| crystal | space group | case | theory | remark | result | expt. |
|---|---|---|---|---|---|---|
| rhombohedral MgCdAlGa3O8 | #160 | - | MACE-MPA-0 (machine-learned potential) | - | volume per atom 11.1 Å3/atom | - |
| CuAu-type InGaP2 | - | - | DFT-PBE | - | crystal density 4.346 g cm⁻³; average nearest-neighbour interatomic distance 2.449 angstrom; a 4.042 angstrom; cell length c 5.766 angstrom; mean Ga-site bond distance (CN = 4) 2.415 angstrom | - |
| tetragonal RbKH2 | #123 | - | WC | - | electron band mass 0.51 m_e | - |
| trigonal Zr5HfCN5 | #156 | +3% axial strain along [1-100] at fixed cross-section | DFT-PBEsol | - | calculated band gap 0.00 eV | - |
| orthorhombic Co2In2Al | #64 | - | DFT-PBE | - | a 5.400 angstrom; b lattice parameter 18.09 angstrom; cell length c 6.543 angstrom | - |
| orthorhombic zinc germanium nitride | #33 | +3% biaxial strain parallel to (001), zero out-of-plane strain | PET-OMAD-S (machine-learned potential) | - | strain energy 25.50 meV per atom; mean biaxial stress (tension positive) 11.22 GPa | - |
| CoFe2Ni | Cmmm | - | EAM (force field) | - | modulus of rigidity (Hill average) 46.40 GPa; Young's modulus E in the Hill approximation 125.5 GPa; Poisson's ratio (Voigt–Reuss–Hill average) 0.352; longitudinal wave velocity of the polycrystalline aggregate 4.924 km s⁻¹; speed of sound (shear waves, polycrystal) 2.354 km s⁻¹; Debye temperature derived from elastic moduli 350.5 K | - |
| orthorhombic Hf3SnO8 | #25 | - | DFT (r2SCAN) | doubtful: it includes the strain energy of another functional's geometry | ΔEf -3.34 eV per atom | - |
| cubic Sc6Y2CN | #225 | - | DFT-PBE | - | ΔEf -0.32 eV per atom | - |
| TaWMoS6 | - | atomically thin sheet, +1.2% equibiaxial in-plane strain | rev-vdW-DF2 | - | work function Φ 5.98 eV | - |
| 3C-silicon carbide | #216 | +0.75% [110] uniaxial strain | GFN1-xTB (tight binding) | doubtful: the result may have an error that comes from the set-up or the analysis | electron band mass 0.43 m_e | unstrained SiC (zincblende, F-43m): electron mass = 0.31 m_e |
| cubic W3Sb7 | #229 | - | DFT (LDA) | - | ΔEf 0.13 eV per atom | - |